Relaxed structures from a DFT study of interstitial O in B4C (Cm)

They can include metastable forms and reference structures, such as a clean host or a free molecule. Learned potentials proposed many of the starting structures, and made any amorphous part.

A periodic cell (B96C24O, charge +2), relaxed in r2SCAN with forces of up to 0.19 eV/Å left:
121
Lattice="-4.8622 0 8.8409 -8.7521 -5.594 -0.0004 8.7521 -5.594 0.0004" pbc="T T T"
B -0.017 -5.589 0
B 0.906 -9.707 0.518
B -3.472 -7 0.503
B 0.868 -7.013 0.524
B 5.179 -6.975 0.529
B -3.598 -4.328 0.512
B 5.268 -4.266 0.518
B 0.842 -4.135 0.532
B 1.046 -1.37 0.489
B -1.973 -9.325 1.348
B -1.972 -7.528 1.335
B -6.207 -6.432 1.339
B -6.344 -4.652 1.318
B -4.886 -7.503 1.42
B 3.746 -7.503 1.437
B -0.573 -6.514 1.449
B 2.357 -6.476 1.354
B 2.366 -4.665 1.358
B -2.148 -3.89 1.363
B -4.987 -3.712 1.423
B 3.819 -3.722 1.428
B -2.283 -2.16 1.375
B -0.502 -10.24 1.452
B -0.613 -4.709 1.45
B -0.205 -0.742 1.482
O -0.972 -1.881 1.762
B 1.025 -9.702 2.282
B -3.4 -7.015 2.267
B 0.949 -6.999 2.285
B 5.231 -7.028 2.304
B -7.573 -6.924 2.316
B -3.547 -4.322 2.292
B 5.334 -4.26 2.266
B 0.894 -4.149 2.297
B -2.536 -8.428 2.789
B 1.809 -5.576 2.809
B -6.8 -5.512 2.816
B -4.333 -8.422 2.897
B 0.019 -5.609 2.928
B -2.719 -2.931 2.853
B -4.455 -2.849 2.938
B -0.489 -2.643 2.922
B -8.574 -5.499 2.952
C 1.099 -8.356 3.114
C -3.298 -5.674 3.104
C 5.458 -5.647 3.084
C 1.074 -2.723 3.066
B -0.251 -8.373 3.58
B -4.605 -5.627 3.648
B 4.118 -5.608 3.588
C -1.575 -2.841 4.023
C -1.592 -8.4 4.078
C -5.939 -5.566 4.137
C 2.771 -5.598 4.083
C -5.075 -8.396 4.377
C -9.4 -5.59 4.375
B -2.417 -5.613 4.414
C -0.699 -5.611 4.397
C -5.115 -2.804 4.426
B 1.914 -2.801 4.395
B -2.397 -0.024 4.385
B 1.935 -8.378 4.455
B -1.538 -9.764 4.922
B -5.94 -6.96 4.941
B -1.561 -7.046 4.946
B -1.528 -4.153 4.907
B 2.814 -4.239 4.933
B -1.52 -1.48 4.882
B 2.81 -6.948 4.969
B -5.931 -4.22 4.983
B -4.417 -9.303 5.744
B -4.428 -7.497 5.75
B -8.787 -6.515 5.746
B -2.985 -10.299 5.811
B -7.384 -7.49 5.837
B -0.054 -6.507 5.771
B -8.781 -4.711 5.758
B -2.996 -4.678 5.84
B -0.043 -4.702 5.764
B -4.421 -3.689 5.79
B 1.372 -3.731 5.838
B -4.427 -1.894 5.774
B -2.981 -0.934 5.824
B 1.368 -7.478 5.881
B -3.003 -6.502 5.851
B -7.378 -3.705 5.874
B -1.475 -9.78 6.671
B -5.854 -6.975 6.688
B -1.49 -7.021 6.697
B 2.89 -6.968 6.723
B -5.853 -4.22 6.72
B -1.478 -4.174 6.684
B 2.907 -4.23 6.69
B -1.472 -1.451 6.658
B -4.986 -8.398 7.203
B -9.359 -5.627 7.181
B -0.616 -5.603 7.217
B -4.978 -2.784 7.241
B -6.785 -8.407 7.308
B -11.122 -5.601 7.29
B -2.412 -5.581 7.325
B -6.788 -2.821 7.351
C -1.359 -8.409 7.496
C -5.744 -5.605 7.523
C 3.048 -5.591 7.548
C -1.338 -2.807 7.506
B -2.71 -8.368 7.951
B -7.095 -5.619 7.982
B 1.692 -5.617 7.995
B -2.681 -2.809 7.983
C -4.038 -8.368 8.492
C -8.439 -5.649 8.48
C 0.346 -5.633 8.503
C -4.01 -2.762 8.534
C -7.487 -8.425 8.801
B -13.532 -5.558 8.823
C -11.793 -5.571 8.789
C -3.153 -5.562 8.817
C -7.57 -2.893 8.817
B -9.27 -2.839 8.822
B -0.466 -2.829 8.826

A periodic cell (B96C24O, charge +1, net moment 1 μB), relaxed in r2SCAN with forces of up to 0.22 eV/Å left:
121
Lattice="-4.8622 0 8.8409 -8.7521 -5.594 -0.0004 8.7521 -5.594 0.0004" pbc="T T T"
B -0.019 -5.588 0.004
B 0.911 -9.71 0.513
B -3.466 -6.999 0.505
B 0.868 -7.013 0.523
B 5.19 -6.98 0.534
B -3.6 -4.324 0.515
B 5.269 -4.266 0.517
B 0.846 -4.135 0.536
B 1.057 -1.372 0.495
B -1.971 -9.325 1.347
B -1.968 -7.528 1.339
B 2.358 -6.475 1.344
B -6.207 -6.427 1.33
B -6.342 -4.653 1.306
B -0.496 -10.241 1.449
B -4.881 -7.5 1.416
B 3.745 -7.501 1.429
B -0.569 -6.51 1.445
B 2.366 -4.671 1.351
B -2.15 -3.89 1.373
B -4.992 -3.704 1.416
B 3.818 -3.719 1.423
B -2.274 -2.166 1.396
B -0.612 -4.707 1.451
B -0.201 -0.747 1.49
O -0.972 -1.873 1.802
B 1.03 -9.704 2.277
B -3.399 -7.016 2.264
B 0.949 -6.994 2.28
B 5.22 -7.033 2.305
B -7.549 -6.936 2.293
B -3.563 -4.318 2.289
B 5.331 -4.259 2.263
B 0.91 -4.138 2.289
B -2.537 -8.428 2.788
B 1.813 -5.571 2.801
B -6.789 -5.513 2.8
B -4.337 -8.421 2.895
B 0.022 -5.596 2.922
B -8.56 -5.503 2.945
B -4.462 -2.85 2.931
B -2.735 -2.931 2.87
B -0.476 -2.612 3.011
C 1.101 -8.352 3.111
C -3.299 -5.674 3.104
C 5.455 -5.645 3.082
C 1.054 -2.72 3.073
B -0.25 -8.372 3.572
B -4.605 -5.625 3.646
B 4.118 -5.607 3.588
C -1.6 -2.852 4.017
C -1.589 -8.402 4.075
C -5.938 -5.568 4.135
C 2.772 -5.598 4.082
C -5.084 -8.396 4.377
C -9.397 -5.601 4.372
B -2.418 -5.611 4.416
C -0.695 -5.603 4.399
C -5.119 -2.805 4.426
B 1.9 -2.8 4.4
B -2.398 -0.029 4.384
B 1.929 -8.381 4.457
B -1.534 -9.769 4.917
B -5.942 -6.962 4.943
B -1.558 -7.044 4.944
B -1.533 -4.156 4.916
B 2.814 -4.234 4.932
B -1.53 -1.486 4.885
B 2.806 -6.948 4.969
B -5.935 -4.221 4.983
B -4.418 -9.302 5.745
B -8.79 -6.518 5.741
B -2.983 -10.297 5.809
B -7.38 -7.495 5.844
B -4.428 -7.501 5.751
B -3.003 -6.505 5.85
B -0.055 -6.505 5.773
B -8.783 -4.714 5.756
B -2.995 -4.683 5.84
B -0.045 -4.705 5.764
B -4.423 -3.692 5.789
B 1.373 -3.723 5.844
B -4.428 -1.896 5.771
B -2.983 -0.929 5.821
B 1.367 -7.48 5.885
B -7.379 -3.706 5.878
B -1.473 -9.78 6.663
B -5.858 -6.977 6.689
B -1.491 -7.025 6.692
B 2.889 -6.968 6.722
B -5.854 -4.219 6.72
B -1.48 -4.178 6.684
B 2.903 -4.229 6.687
B -1.475 -1.449 6.655
B -4.983 -8.397 7.201
B -9.358 -5.626 7.176
B -0.615 -5.606 7.215
B -4.978 -2.784 7.239
B -6.776 -8.409 7.313
B -11.125 -5.596 7.283
B -2.413 -5.59 7.324
B -6.787 -2.82 7.355
C -1.36 -8.412 7.494
C -5.745 -5.604 7.524
C 3.047 -5.592 7.547
C -1.34 -2.806 7.507
B -2.706 -8.371 7.959
B -7.096 -5.617 7.979
B 1.689 -5.613 7.985
B -2.681 -2.812 7.986
C -4.035 -8.365 8.491
C -8.44 -5.648 8.478
C 0.349 -5.634 8.503
C -4.011 -2.764 8.528
C -7.482 -8.425 8.805
B -13.532 -5.566 8.825
C -11.795 -5.563 8.782
C -3.151 -5.569 8.816
C -7.569 -2.892 8.822
B -9.272 -2.837 8.824
B -0.463 -2.828 8.825

A periodic cell (B96C24O, charge +2), relaxed in HSE06 with forces of up to 0.14 eV/Å left:
121
Lattice="-4.8622 0 8.8409 -8.7521 -5.594 -0.0004 8.7521 -5.594 0.0004" pbc="T T T"
B -0.013 -5.591 0
B 0.909 -9.708 0.518
B -3.472 -7.001 0.506
B 0.871 -7.012 0.525
B 5.178 -6.979 0.527
B -3.599 -4.327 0.512
B 5.267 -4.265 0.518
B 0.84 -4.136 0.532
B 1.039 -1.371 0.489
B -1.976 -9.323 1.347
B -1.974 -7.528 1.336
B -6.213 -6.437 1.346
B -6.347 -4.656 1.323
B -4.885 -7.504 1.423
B 3.747 -7.504 1.441
B -0.572 -6.514 1.446
B 2.355 -6.475 1.356
B -0.614 -4.711 1.445
B 2.365 -4.665 1.36
B -2.148 -3.889 1.361
B -4.986 -3.713 1.427
B 3.82 -3.722 1.428
B -2.286 -2.162 1.372
B -0.501 -10.236 1.451
B -0.209 -0.739 1.478
O -0.979 -1.869 1.748
B 1.026 -9.702 2.282
B -3.4 -7.015 2.268
B 0.949 -6.999 2.284
B 5.233 -7.03 2.304
B -7.591 -6.924 2.324
B -3.542 -4.323 2.292
B 5.335 -4.259 2.265
B 0.889 -4.154 2.299
B -2.535 -8.427 2.788
B 1.808 -5.576 2.811
B -6.806 -5.515 2.821
B -2.707 -2.932 2.849
B -4.33 -8.422 2.899
B 0.016 -5.611 2.928
B -4.449 -2.851 2.941
B -0.504 -2.625 2.889
B -8.581 -5.495 2.955
C 1.102 -8.356 3.115
C -3.294 -5.673 3.105
C 5.461 -5.647 3.083
C 1.07 -2.732 3.071
B -0.25 -8.372 3.581
B -4.603 -5.628 3.646
B 4.12 -5.608 3.588
C -1.559 -2.839 4.022
C -1.593 -8.401 4.078
C -5.939 -5.568 4.136
C 2.771 -5.6 4.083
C -5.074 -8.396 4.382
C -9.405 -5.587 4.381
B -2.413 -5.612 4.415
C -0.7 -5.612 4.4
C -5.112 -2.804 4.431
B 1.924 -2.802 4.395
B -2.396 -0.024 4.386
B 1.94 -8.381 4.454
B -1.539 -9.764 4.925
B -5.938 -6.961 4.943
B -1.56 -7.044 4.946
B -1.524 -4.154 4.907
B 2.815 -4.239 4.933
B -1.518 -1.477 4.884
B 2.812 -6.95 4.969
B -5.928 -4.22 4.983
B -4.419 -9.304 5.742
B -4.428 -7.497 5.749
B -8.787 -6.511 5.746
B -2.986 -10.3 5.813
B -7.383 -7.489 5.836
B -0.055 -6.506 5.77
B -8.785 -4.709 5.758
B -2.993 -4.676 5.839
B -0.044 -4.703 5.763
B -4.423 -3.69 5.792
B 1.373 -3.732 5.837
B -4.428 -1.895 5.777
B -2.979 -0.936 5.822
B 1.37 -7.481 5.88
B -3.001 -6.501 5.85
B -7.376 -3.705 5.873
B -1.477 -9.78 6.673
B -5.852 -6.975 6.688
B -1.489 -7.019 6.696
B 2.89 -6.969 6.723
B -5.854 -4.22 6.72
B -1.476 -4.174 6.683
B 2.908 -4.229 6.687
B -1.47 -1.45 6.657
B -4.986 -8.398 7.202
B -9.359 -5.625 7.181
B -0.616 -5.602 7.216
B -4.979 -2.785 7.241
B -6.785 -8.407 7.31
B -11.122 -5.605 7.292
B -2.411 -5.58 7.326
B -6.789 -2.82 7.351
C -1.357 -8.406 7.497
C -5.741 -5.605 7.522
C 3.049 -5.59 7.545
C -1.335 -2.806 7.507
B -2.71 -8.37 7.95
B -7.094 -5.618 7.98
B 1.688 -5.612 7.983
B -2.68 -2.812 7.98
C -4.04 -8.37 8.492
C -8.44 -5.649 8.48
C 0.345 -5.633 8.502
C -4.01 -2.764 8.534
C -7.491 -8.424 8.806
B -13.529 -5.556 8.82
C -11.795 -5.575 8.795
C -3.152 -5.561 8.822
C -7.577 -2.893 8.818
B -9.272 -2.841 8.825
B -0.464 -2.828 8.827

A periodic cell (B96C24O, charge +1, net moment 1 μB), relaxed in HSE06 with forces of up to 0.17 eV/Å left:
121
Lattice="-4.8622 0 8.8409 -8.7521 -5.594 -0.0004 8.7521 -5.594 0.0004" pbc="T T T"
B -0.014 -5.59 0.002
B 0.911 -9.713 0.516
B -3.468 -6.999 0.507
B 0.87 -7.012 0.522
B 5.19 -6.982 0.533
B -3.594 -4.324 0.516
B 5.269 -4.263 0.518
B 0.844 -4.137 0.535
B 1.046 -1.369 0.498
B -1.973 -9.321 1.347
B -1.973 -7.526 1.339
B 2.357 -6.477 1.345
B -6.218 -6.435 1.341
B -6.342 -4.656 1.313
B -0.498 -10.241 1.45
B -4.882 -7.499 1.419
B 3.748 -7.503 1.432
B -0.567 -6.512 1.442
B -0.613 -4.71 1.447
B 2.365 -4.673 1.353
B -2.152 -3.886 1.369
B -4.99 -3.71 1.417
B 3.818 -3.719 1.423
B -2.275 -2.167 1.392
B -0.21 -0.745 1.49
O -0.981 -1.862 1.792
B 1.026 -9.705 2.28
B -3.401 -7.016 2.266
B 0.95 -6.996 2.279
B 5.222 -7.036 2.302
B -7.572 -6.923 2.302
B -3.556 -4.319 2.289
B 5.332 -4.258 2.263
B 0.902 -4.148 2.29
B -2.538 -8.426 2.788
B 1.812 -5.575 2.802
B -6.797 -5.514 2.807
B -4.336 -8.421 2.895
B 0.02 -5.6 2.922
B -8.568 -5.5 2.948
B -4.455 -2.853 2.934
B -2.73 -2.933 2.862
B -0.485 -2.593 2.973
C 1.103 -8.355 3.112
C -3.296 -5.674 3.106
C 5.457 -5.646 3.081
C 1.065 -2.726 3.065
B -0.25 -8.374 3.574
B -4.606 -5.627 3.64
B 4.117 -5.609 3.585
C -1.589 -2.845 4.013
C -1.591 -8.401 4.076
C -5.939 -5.568 4.135
C 2.77 -5.6 4.083
C -5.081 -8.395 4.382
C -9.401 -5.597 4.379
B -2.412 -5.61 4.416
C -0.695 -5.604 4.401
C -5.117 -2.805 4.429
B 1.913 -2.799 4.398
B -2.399 -0.028 4.386
B 1.936 -8.382 4.455
B -1.537 -9.769 4.92
B -5.939 -6.962 4.945
B -1.554 -7.042 4.944
B -1.526 -4.155 4.911
B 2.818 -4.234 4.932
B -1.528 -1.48 4.886
B 2.808 -6.951 4.969
B -5.93 -4.221 4.983
B -4.419 -9.301 5.747
B -8.791 -6.516 5.741
B -2.985 -10.298 5.814
B -7.381 -7.494 5.838
B -4.428 -7.501 5.754
B -2.999 -6.505 5.848
B -0.054 -6.503 5.772
B -8.788 -4.712 5.756
B -2.991 -4.682 5.838
B -0.046 -4.705 5.762
B -4.423 -3.691 5.789
B 1.373 -3.725 5.838
B -4.429 -1.897 5.772
B -2.981 -0.931 5.82
B 1.368 -7.483 5.883
B -7.376 -3.708 5.876
B -1.476 -9.781 6.665
B -5.859 -6.979 6.688
B -1.488 -7.025 6.691
B 2.89 -6.97 6.721
B -5.853 -4.22 6.719
B -1.478 -4.178 6.681
B 2.903 -4.228 6.686
B -1.473 -1.449 6.654
B -4.985 -8.397 7.202
B -9.359 -5.625 7.177
B -0.614 -5.606 7.213
B -4.978 -2.785 7.239
B -6.78 -8.409 7.311
B -11.126 -5.599 7.286
B -2.412 -5.59 7.323
B -6.787 -2.821 7.353
C -1.358 -8.412 7.496
C -5.741 -5.606 7.522
C 3.048 -5.593 7.546
C -1.337 -2.807 7.506
B -2.704 -8.376 7.96
B -7.094 -5.618 7.978
B 1.689 -5.611 7.985
B -2.68 -2.812 7.984
C -4.036 -8.368 8.492
C -8.44 -5.647 8.478
C 0.347 -5.633 8.504
C -4.011 -2.764 8.531
C -7.486 -8.422 8.808
B -13.533 -5.564 8.826
C -11.799 -5.568 8.791
C -3.15 -5.568 8.82
C -7.571 -2.89 8.826
B -9.268 -2.837 8.826
B -0.462 -2.825 8.826

A periodic cell (B96C24O, charge +2), relaxed in DD-RSH-CAM with forces of up to 0.20 eV/Å left:
121
Lattice="-4.8622 0 8.8409 -8.7521 -5.594 -0.0004 8.7521 -5.594 0.0004" pbc="T T T"
B 0.905 -9.709 0.519
B -3.473 -6.999 0.505
B 0.871 -7.015 0.524
B 5.183 -6.976 0.529
B -3.598 -4.328 0.512
B 5.267 -4.266 0.517
B 0.839 -4.135 0.531
B 1.038 -1.373 0.489
B -1.976 -9.324 1.347
B -1.974 -7.528 1.335
B -6.212 -6.436 1.344
B -6.348 -4.654 1.321
B -4.887 -7.504 1.422
B 3.749 -7.502 1.441
B -0.572 -6.516 1.447
B 2.357 -6.475 1.355
B -0.614 -4.711 1.445
B 2.365 -4.665 1.359
B -2.147 -3.89 1.361
B -4.986 -3.712 1.425
B 3.82 -3.723 1.428
B -2.277 -2.16 1.375
B -0.505 -10.24 1.453
B -0.214 -0.748 1.48
O -0.977 -1.873 1.751
B 1.024 -9.702 2.283
B -3.4 -7.013 2.268
B 0.951 -7.001 2.284
B 5.238 -7.029 2.305
B -7.589 -6.926 2.324
B -3.542 -4.324 2.293
B 5.335 -4.26 2.266
B 0.891 -4.152 2.299
B -2.536 -8.427 2.79
B 1.809 -5.577 2.812
B -6.807 -5.515 2.821
B -4.332 -8.422 2.901
B 0.017 -5.612 2.931
B -4.451 -2.851 2.943
B -2.708 -2.932 2.852
B -0.506 -2.62 2.887
B -8.582 -5.498 2.957
C 1.103 -8.357 3.114
C -3.293 -5.674 3.105
C 5.462 -5.646 3.083
C 1.071 -2.731 3.069
B -0.25 -8.373 3.58
B -4.603 -5.629 3.647
B 4.12 -5.607 3.588
C -1.56 -2.837 4.022
C -1.594 -8.401 4.077
C -5.94 -5.568 4.136
C 2.77 -5.599 4.082
C -5.076 -8.395 4.38
C -9.404 -5.586 4.381
B -2.412 -5.612 4.413
C -0.699 -5.612 4.399
C -5.112 -2.803 4.429
B 1.919 -2.802 4.393
B -2.395 -0.023 4.385
B 1.94 -8.38 4.452
B -1.54 -9.762 4.925
B -5.94 -6.959 4.942
B -1.56 -7.046 4.946
B -1.523 -4.151 4.905
B 2.814 -4.24 4.932
B -1.517 -1.478 4.884
B 2.811 -6.948 4.969
B -5.928 -4.22 4.981
B -4.419 -9.303 5.741
B -4.429 -7.496 5.748
B -8.787 -6.511 5.748
B -2.988 -10.299 5.813
B -7.385 -7.488 5.837
B -3.002 -6.502 5.849
B -0.054 -6.507 5.769
B -8.785 -4.708 5.759
B -2.994 -4.675 5.838
B -0.044 -4.702 5.763
B -4.422 -3.69 5.79
B 1.372 -3.733 5.837
B -4.428 -1.894 5.776
B -2.98 -0.937 5.821
B 1.369 -7.48 5.879
B -7.377 -3.706 5.873
B -1.478 -9.778 6.675
B -5.852 -6.973 6.689
B -1.488 -7.021 6.697
B 2.891 -6.967 6.724
B -5.853 -4.222 6.72
B -1.476 -4.172 6.682
B 2.909 -4.23 6.688
B -1.469 -1.452 6.658
B -4.986 -8.398 7.203
B -9.36 -5.625 7.184
B -0.616 -5.601 7.217
B -4.979 -2.785 7.242
B -6.786 -8.408 7.312
B -11.125 -5.606 7.295
B -2.412 -5.579 7.327
B -6.788 -2.821 7.353
C -1.355 -8.406 7.498
C -5.74 -5.605 7.522
C 3.05 -5.59 7.545
C -1.335 -2.806 7.507
B -2.709 -8.372 7.952
B -7.093 -5.617 7.98
B 1.688 -5.611 7.983
B -2.68 -2.813 7.98
C -4.04 -8.372 8.492
C -8.44 -5.648 8.48
C 0.344 -5.633 8.502
C -4.011 -2.764 8.534
C -7.491 -8.423 8.804
B -13.533 -5.56 8.821
C -11.797 -5.576 8.794
B -4.875 -5.592 8.839
C -3.153 -5.561 8.82
C -7.571 -2.89 8.819
B -9.267 -2.839 8.823
B -0.464 -2.828 8.825

A periodic cell (B96C24O, charge +1, net moment 1 μB), relaxed in DD-RSH-CAM with forces of up to 0.23 eV/Å left:
121
Lattice="-4.8622 0 8.8409 -8.7521 -5.594 -0.0004 8.7521 -5.594 0.0004" pbc="T T T"
B -0.014 -5.59 0
B 0.907 -9.713 0.516
B -3.469 -6.998 0.507
B 0.87 -7.014 0.521
B 5.195 -6.979 0.534
B -3.594 -4.325 0.516
B 5.268 -4.264 0.517
B 0.844 -4.136 0.534
B 1.045 -1.371 0.499
B -1.974 -9.322 1.348
B -1.972 -7.526 1.339
B 2.358 -6.477 1.344
B -6.217 -6.434 1.339
B -6.343 -4.655 1.311
B -4.884 -7.499 1.419
B 3.749 -7.501 1.432
B -0.568 -6.513 1.442
B -0.613 -4.71 1.447
B 2.365 -4.671 1.351
B -2.151 -3.887 1.37
B -4.99 -3.709 1.416
B 3.817 -3.72 1.423
B -2.266 -2.165 1.395
B -0.502 -10.244 1.451
B -0.215 -0.753 1.493
O -0.98 -1.865 1.794
B 1.025 -9.705 2.28
B -3.401 -7.014 2.266
B 0.952 -6.998 2.279
B 5.226 -7.034 2.303
B -7.569 -6.926 2.302
B -3.556 -4.32 2.289
B 5.332 -4.26 2.264
B 0.903 -4.146 2.29
B -2.538 -8.426 2.79
B 1.813 -5.574 2.803
B -6.796 -5.515 2.807
B -4.338 -8.421 2.898
B 0.02 -5.6 2.925
B -8.569 -5.502 2.95
B -4.456 -2.852 2.936
B -2.729 -2.933 2.864
B -0.487 -2.589 2.971
C 1.104 -8.355 3.111
C -3.295 -5.674 3.106
C 5.459 -5.645 3.082
C 1.062 -2.725 3.064
B -0.25 -8.374 3.573
B -4.605 -5.627 3.641
B 4.118 -5.608 3.585
C -1.59 -2.845 4.012
C -1.592 -8.401 4.075
C -5.94 -5.568 4.134
C 2.769 -5.599 4.082
C -5.083 -8.394 4.38
C -9.401 -5.597 4.378
B -2.412 -5.609 4.414
C -0.695 -5.603 4.4
C -5.118 -2.805 4.427
B 1.908 -2.799 4.396
B -2.398 -0.028 4.385
B 1.936 -8.382 4.454
B -1.537 -9.767 4.92
B -5.941 -6.961 4.944
B -1.555 -7.043 4.943
B -1.526 -4.152 4.91
B 2.816 -4.235 4.931
B -1.528 -1.481 4.886
B 2.807 -6.949 4.968
B -5.931 -4.222 4.982
B -4.42 -9.301 5.745
B -8.791 -6.516 5.741
B -2.987 -10.297 5.813
B -7.383 -7.493 5.839
B -4.428 -7.5 5.753
B -3 -6.506 5.848
B -0.054 -6.504 5.771
B -8.788 -4.711 5.756
B -2.991 -4.681 5.838
B -0.046 -4.704 5.762
B -4.422 -3.691 5.787
B 1.372 -3.726 5.838
B -4.428 -1.896 5.771
B -2.981 -0.931 5.82
B 1.367 -7.483 5.884
B -7.377 -3.709 5.877
B -1.476 -9.779 6.666
B -5.858 -6.977 6.689
B -1.486 -7.027 6.691
B 2.892 -6.968 6.721
B -5.852 -4.221 6.719
B -1.478 -4.176 6.682
B 2.904 -4.23 6.686
B -1.472 -1.45 6.655
B -4.985 -8.397 7.203
B -9.36 -5.624 7.179
B -0.614 -5.606 7.215
B -4.976 -2.785 7.24
B -6.781 -8.41 7.314
B -11.128 -5.599 7.289
B -2.412 -5.591 7.325
B -6.786 -2.821 7.357
C -1.355 -8.412 7.497
C -5.74 -5.606 7.522
C 3.049 -5.593 7.546
C -1.337 -2.807 7.507
B -2.703 -8.377 7.962
B -7.093 -5.617 7.978
B 1.689 -5.611 7.985
B -2.68 -2.812 7.985
C -4.036 -8.37 8.492
C -8.44 -5.646 8.478
C 0.346 -5.632 8.504
C -4.012 -2.764 8.53
C -7.486 -8.422 8.807
B -13.536 -5.568 8.827
C -11.801 -5.569 8.789
C -3.151 -5.568 8.818
C -7.567 -2.888 8.827
B -9.265 -2.836 8.825
B -0.462 -2.825 8.825
